Compound & Symmetry & System & Functional & Remark & Result \\
\hline
magnesia & - & Pd$_{Mg}$, charge +1, spin 1/2, about D4h symmetry, nucleus: Mg with 6 O at 2.07 to 2.15 Å, 3.01 Å from the atom with the most spin, mean of 8 alike & r2SCAN on HSE06 geometries & the isotropic part lacks core polarization & isotropic ²⁵Mg hyperfine coupling a 0.58 MHz; axial ²⁵Mg hyperfine coupling b (A∥ = a + 2b) -0.12 MHz \\
amorphous 4:1:1 indium-gallium-zinc oxide & - & In atom (neighbours O at 2.02, 2.04, 2.08 and 2.12 Å; nearest metal In at 3.31 Å; 2.71 Å from the defect) at an O vacancy (charge +1; the missing O was bonded to 2 In, 1 Ga and 1 Zn; nearest metals Zn at 1.9 Å, Ga at 2.0 Å, In at 2.5 Å, In at 2.7 Å and Ga at 3.2 Å) & HSE06 on r2SCAN geometries & not checked against measurements; a learned potential made the glass; the structure isn't a minimum in HSE06; this method's Ga and In couplings were 30 to 70% too small in two measured radicals; the isotropic part lacks core polarization; this form is never the stable one in HSE06 & isotropic ¹¹⁵In hyperfine coupling -26.5 MHz; principal ¹¹⁵In hyperfine value (smallest in size) -25.6 MHz; principal ¹¹⁵In hyperfine value (middle in size) -26.0 MHz; principal ¹¹⁵In hyperfine value (largest in size) -27.9 MHz \\
monoclinic HfO2 & P21/c & C on O's site next to Nb on Hf's site, charge 0, spin 1/2, on the O site with 4 Hf at a mean 2.20 Å, about C1 symmetry, nucleus: Hf with 6 O at 2.03 to 2.25 Å and 1 C at 2.37 Å, 2.37 Å from the atom with the most spin & DD-PBE0 on HSE06 geometries & hardly checked against measurements for such a metal; this charge is never the stable one; the isotropic part lacks core polarization & isotropic ¹⁷⁷Hf hyperfine coupling a 72.4 MHz; axial ¹⁷⁷Hf hyperfine coupling b (A∥ = a + 2b) 12.0 MHz \\
the reaction cyclo[CH2CH2CH2CHCH2CH2CHCH]* → cod* + H* on Ir(100) & - & cod: 1,5-cyclooctadiene & harmonic transition-state theory on RPBE//rev-vdW-DF2 & - & log10 of the forward rate constant in s⁻¹ (200 °C) 8.8; log10 of the forward rate constant in s⁻¹ (300 °C) 9.6; log10 of the forward rate constant in s⁻¹ (400 °C) 10.2; log10 of the backward rate constant in s⁻¹ (300 °C, per site at unit coverages) 4.4 \\
germanium & - & Na$_{Ge}$, charge state -3, off-site Na (interstitial–vacancy-like), free-carrier scattering neglected, defect concentration 1×10²⁰ cm⁻³ & PBEsol (partly with r2SCAN force constants) + T-matrix and Boltzmann transport & the same calculation in r2SCAN missed its lab check on dopants that give free carriers; from a small supercell, whose images affect the defect strongly; the host's gap nearly or wholly closes in this functional; rough, as an atom is too loosely held to be harmonic; sensitive to a small gap between the defect's levels & mean phonon-defect scattering rate (0.5 THz) 0.41 ns⁻¹; mean phonon-defect scattering rate (1 THz) 11 ns⁻¹; mean phonon-defect scattering rate (1.5 THz) 190 ns⁻¹; mean phonon-defect scattering rate (2 THz) 110 ns⁻¹; mean phonon-defect scattering rate (3 THz) 93 ns⁻¹; mean phonon-defect scattering rate (4 THz) 100 ns⁻¹ \\
cadmium telluride & - & Cr$_{Cd}$ & r2SCAN+rVV10 with HSE06 band edges & this method missed its lab check & highest stable charge 1 e; lowest stable charge -1 e \\
α-calcium fluoride & - & Bi$_{Ca}$, atoms exchanged with reservoirs of the pure elements & rev-vdW-DF2 with HSE06 band edges & not checked against measurements & formation energy with Fermi level in mid gap 5.50 eV; most stable charge with Fermi level in mid gap 1 e \\
F diffusion in bulk Mo & - & - & PBEsol & the same calculation in r2SCAN missed its lab check & migration barrier of the interstitial F 0.24 eV \\
Al(C2H5)I adsorbed on Al-terminated D023-ZrAl3(110) & - & - & rev-vdW-DF2 & some starts fell apart, so it may be short-lived & net Bader charge on the adsorbate -0.55 e; work function change on adsorption (one adsorbate per 1.47 nm²) 0.09 eV; highest harmonic wavenumber of the adsorbate 2982 cm-1 \\
Ge on Ga's site with added H near the interface of SiO2 on the polar faces of GaN & - & SiO$_2$/GaN interface 1, gallium-polar (0001) orientation of the GaN, 3.2 Å into the GaN & HSE06 & one site in one model; one charge is only metastable; this method missed its lab check & transition level above valence band of GaN (+1/0) 3.25 eV \\
Si$_2$H$_6$/Mo$_3$Si(110) (Si-terminated, Si precoverage 8.9 nm⁻²) & - & in-plane cell area 1.35 nm² & r2SCAN+rVV10//rev-vdW-DF2 & the same calculation in rev-vdW-DF2 missed its lab check on clean surfaces & adsorption energy (negative if bound) -0.42 eV \\
sulfur at the coincidence-lattice interface of molybdenum (110) with the tantalum-terminated (0001) face of WC-type TaN & - & A = 1.05 nm² per solute, coincidence lattice of 15:14 surface meshes, azimuthal rotation 0.4°, TaN strained by 1.4% and -0.7% & PBEsol & the same calculation in r2SCAN missed its lab check; an idealized interface, with no sites tried inside the TaN & Rice-Wang change in the work of separation per solute atom (negative if embrittling) (solute on the Mo fracture surface) -3.54 eV \\